Q: What does r²SCAN give for tetragonal In2Pd2Co2TiHf in P4/nmm, No. 129 (m/n superlattice, m = 2, n = 2)?
A: The magnetic moment is 0.27 μB per atom.

Q: What does PBEsol+SOC give for Cu3Au-type Ni3Pt?
A: The magnetic moment is 0.55 μB per atom.
Experiment gives it a saturation moment per atom of 0.415 μB (Cu3Au type, 0 K, ordered state).

Q: What does OFR2 give for tetragonal Mn2NbHf in P4/mmm, No. 123?
A: The magnetic moment is 0.11 μB per atom.

Task: estimate the r²SCAN+rVV10 result for tetragonal CoIr2Mn in P4/mmm, No. 123 (remark: doubtful).
Answer: magnetic moment 0.11 μB per atom

Task: estimate the HSE06 result for GdCu2 in Imma.
Answer: magnetic moment 2.49 μB per atom

Task: estimate the r²SCAN result for WRh2Co in Ama2.
Answer: magnetic moment 0.28 μB per atom

Task: estimate the HSE06 result for orthorhombic HfCrCN in Pmma, No. 51 (m/n superlattice, m = 2, n = 2).
Answer: magnetic moment 0.66 μB per atom

Q: What does GGA-PBEsol give for tetragonal CoMnW4Ti2 in P-4m2, No. 115 (m/n superlattice, m = 1, n = 1)?
A: The magnetic moment is 0.09 μB per atom.

Task: estimate the LDA result for tetragonal RhMn3Zr4 in P4/mmm, No. 123 (remark: doubtful: the result may owe much to the strain of another method's geometry).
Answer: magnetic moment 0.24 μB per atom

Q: What does GGA-PBEsol give for FeCo2Pt2Pd3 in P4/nmm (2 + 2 superlattice)?
A: The magnetic moment is 0.99 μB per atom.

Q: What does LDA give for SmCoSi in P4/nmm?
A: The magnetic moment is 1.98 μB per atom.

Q: What does GGA-PBEsol give for orthorhombic Pt2Ni3Co3 in Pmmm, No. 47 (m/n superlattice, m = 1, n = 1)?
A: The magnetic moment is 1.01 μB per atom.